## amorphous 1:3:2 indium-gallium-zinc oxide, 12 In atoms, undefected host, quenched structure no. 8
r2SCAN with semicore states results
remark: such values missed their lab check, which had only other elements; a learned potential made the glass
site-averaged absolute value of C_Q for ¹¹⁵In (all In sites): 226 MHz
¹¹⁵In QCC C_Q (mean magnitude over the 4 atoms with an oxygen coordination number of 5): 251 MHz
¹¹⁵In QCC C_Q (mean magnitude over the 8 atoms with an oxygen coordination number of 6): 213 MHz